Simulation summary

Calculations on the reaction N-H* + SiH2(NMe2)2 → N-SiH2(NMe2)* + HNMe2 (first ligand exchange) on β-Si3N4(0001) with 6.0 NH2 and 6.0 NH per nm² (1.50 nm² cell) with transition-state theory on HSE06-D3(BJ)//r²SCAN+rVV10 (remark: r2SCAN+rVV10 missed its lab check on barriers; a higher saddle may lie on the way) yield a lg(k/s⁻¹) for passage over the barrier from the adsorbed state at 100 °C of -2.8, a lg(k/s⁻¹) for passage over the barrier from the adsorbed state at 200 °C of 0.2, a lg(k/s⁻¹) for passage over the barrier from the adsorbed state at 300 °C of 2.1 and a lg(k/s⁻¹) for passage over the barrier from the adsorbed state at 400 °C of 3.4.

With DD-RSH-CAM, we obtain for a Fe-on-Si substitution (FeSi) in zircon-type HfSiO4 (remark: less sure for a partly filled d or f shell; a charge may not be stable; the carriers may be the host's own; this method missed its lab check) a charge-state transition level (3-/2-) referenced to the VBM of 8.65 eV, a charge-state transition level (3-/2-) under the CBM of 0.25 eV, a charge-state transition level (4-/3-) referenced to the VBM of 8.85 eV and a charge-state transition level (4-/3-) under the CBM of 0.04 eV.

Calculations on a surface Ge atom (bonded to Si and 3 Ge, and to W of the adsorbate; 1.7 Å below the adsorbate-free surface's top heavy atom) beside reacted WF6 (split into F5W (on Ge and Si) and F (on Si)) on bare Si0.5Ge0.5(100), with buckled dimers (p(2×2)) (coverage 0.82 per nm²) with HSE06 ΔSCF on r²SCAN+rVV10 geometries (remark: its lab check passed, but had no case like this; one random arrangement of the alloy; a 3p hole stands in for the 3d one; other products may be lower; less sure, as electrons probably drifted into a level that the hole pulls down) yield a Ge 3d5/2 binding energy (referenced to the vacuum level of the adsorbate-free surface, calibrated to one measured line) of 34.13 eV and a binding energy offset of the germanium 3d5/2 photoemission peak from the substrate's own peak of 0.19 eV.

With ωB97X-D3(BJ), we obtain for gaseous SnI2 a dipole moment of 2.44 D.

With r2SCAN, we obtain for an In atom (bonded to 6 O; 3.59 Å from the defect) at an O vacancy holding two H (charge +2; as one H on metal and a hydroxyl; the missing O was bonded to 4 Zn; nearest metals Zn at 1.7 Å, Zn at 2.0 Å, Zn at 2.2 Å, Zn at 2.6 Å and In at 3.1 Å) in amorphous In-Zn-O with In:Zn = 1:5 (remark: not checked against measurements; a learned potential made the glass; includes a lasting rearrangement of the glass; without the cell's charged background, about 0.2 eV higher per unit of positive charge; with the core hole its sign may differ) an initial-state contribution to the In 1s binding energy shift from the average over In atoms in the defect-free film of -0.39 eV and an initial-state In 1s core-level binding energy shift relative to the same atom in the defect-free structure of -0.11 eV.

Calculations on an O atom (bonded to 1 H at 1.00 Å and 3 Hf at 2.15 to 2.29 Å; bonded to the added H; 3.5 Å into the amorphous HfO2 from the interface) at an O vacancy with added H (charge +3; 2.7 Å into the amorphous HfO2 from the interface) in a stack of amorphous HfO2 on an amorphous InGaZnO4 substrate with PBEsol ΔSCF on HSE06 geometries (remark: atoms' shifts narrowly missed their lab check; one small model of the interface; includes a wider rearrangement of the stack; atoms move off their sites; the passivant doesn't stay bonded at the defect) yield a ΔEB(O 1s) relative to the same atom in the defect-free system of 1.33 eV, an initial-state contribution to the O 1s core-level shift relative to the same atom without the defect of 0.85 eV and a screening part of the defect-induced O 1s core-level shift (same atom, with vs. without the defect) of 0.48 eV.

Calculations on Mn substituting for Cu at the Σ5 (310)[001] symmetric tilt grain boundary in fcc Cu (one Mn atom per 0.20 nm² of boundary, pulled along its normal at 0 K with the lateral lattice held, 40-site bicrystal 3.6 Å across at its narrowest with boundaries 12 Å apart) with r2SCAN yield a mean lateral stress at the peak normal stress (tension positive) of 12.2 GPa and a shear stress on the boundary plane at the peak normal stress of 0.0 GPa.

With PBEsol + harmonic transition-state theory on rescaled r²SCAN geometries and vibrations, we obtain for diffusion of interstitial H in Ta5N6 [No. 193] (tunneling neglected, along the fastest direction [001]) (remark: not checked against measurements; the real crystal is probably full of vacancies, unlike this ideal one; most of the impurity would be trapped at vacancies, so a measured diffusivity would be lower) a log₁₀[D(100 °C)/(m² s⁻¹)] of -21.6, a log₁₀[D(400 °C)/(m² s⁻¹)] of -14.5, a log₁₀[D(800 °C)/(m² s⁻¹)] of -11.2, a diffusion Ea (local Arrhenius slope, 400 °C) of 1.18 eV and a base-10 logarithm of the Arrhenius prefactor for diffusion in m²/s at 400 °C of -5.7.

With r²SCAN molecular dynamics, we obtain for one impact of a neutral 25 eV Ar atom on hydroxylated α-Al2O3(0001), with 15.3 bridging OH per nm² (incident along the normal, on a line that passes 1.44 Å from H 0.8 Å above the top and 0.95 Å from O at the top, slab at 0 K, depths below the host's highest atom, negative above it) (remark: the total energy wasn't well conserved; one trajectory, not a mean) a kinetic energy of the projectile at t = 37.4 fs of 5.11 eV, a kinetic energy of the projectile at t = 52.4 fs of 2.30 eV, a kinetic energy of the projectile at t = 128 fs of 1.20 eV, a kinetic energy of the projectile at t = 168.7 fs of 2.87 eV, a kinetic energy of the projectile at t = 197 fs of 4.44 eV and a kinetic energy of the projectile at t = 224.6 fs of 4.57 eV.

Calculations on tetragonal P42/nmc Hf0.5Zr0.5O2 with Mg substituting 6.25% of the cation sites and charge-compensating vacancies on 3.12% of the O sites (epitaxially strained to the (111) plane of the polar phase at -2% biaxial strain, in its own lowest-energy orientation, single Hf15Zr15Mg2O62 SQS) with HSE06 on r²SCAN+rVV10 geometries (remark: not checked against measurements; the tetragonal cell is distorted, and is tetragonal only on average) yield a calculated VBM–CBM gap (counting any defect levels) of 5.73 eV.

With r²SCAN on HSE06 geometries, we obtain for substitutional Y (YGe) in Ge (at the measured lattice, charge 0, spin 1/2, about C3v symmetry, nucleus: Y with 10 Ge at 2.69 to 3.58 Å, part of the defect, 3.58 Å from the atom with the most spin) (remark: this charge is never the stable one; probably depends on the cell's size; sensitive to the k-mesh) a N↑ − N↓ in the atom's Voronoi cell of 0.012 electrons.

Calculations on Cr on Ga's site in wurtzite GaN [P63mc] (charge -1, spin 2, about C3v symmetry, nucleus: N with 3 Ga at 1.92 Å and 1 Cr at 2.02 Å, 2.02 Å from the atom with the most spin) with r²SCAN on HSE06 geometries (remark: in a test radical the isotropic part was over 25% off the all-electron value) yield a ¹⁴N isotropic hyperfine coupling constant of -2.28 MHz and a ¹⁴N anisotropic hyperfine constant b (A∥ = a + 2b) of -0.45 MHz.